{"compound": "adsorbed oxygen on the (111) face of platinum held at a strain of +2% and exposed to 10 L of O2 at T = 450 K", "method": "kinetic Monte Carlo on PET-MAD (a learned potential)", "oxygen coverage [ML]": 0.58}
{"compound": "O/Re(0001) after exposure to 10 L of O2 at 450 K", "method": "kinetic Monte Carlo on PET-MAD (a learned potential)", "oxygen coverage [ML]": 0.72}
{"compound": "oxygen on a monolayer of Ru on Pt(111), after 30 L of O2 at 200 K", "method": "kinetic Monte Carlo on the mean of r2SCAN and BEEF-vdW", "oxygen coverage [ML]": 0.89}
{"compound": "O/Ru(0001) after exposure to 1000 L of O2 at 250 K", "method": "kinetic Monte Carlo on BEEF-vdW (VASP)", "oxygen coverage [ML]": 0.80}